Ti4PtCu [#123] / HSE06 hybrid DFT (remark: without LO-TO splitting) / highest zone-center phonon frequency: 326 cm-1
ordered Na0.5K0.5Br [#225] / DFT (PBEsol) / theoretical band gap: 3.32 eV